DFT results

MACE-MPA-0 (machine-learned potential) predicts that intermetallic Au5Cu3Sn8 in C2/m ((001) biaxial strain, ε = -1.5%) has a volume of 21.9 Å^3/atom.